Calculated properties

Task: estimate the r²SCAN result for orthorhombic BaGe$_6$N$_8$ (Imm2).
Answer: magnetization M 0.00 μB per atom

Q: What does r²SCAN give for Sr2Ta5O9 (P4/mmm)?
A: The enthalpy of formation is -2.82 eV atom⁻¹.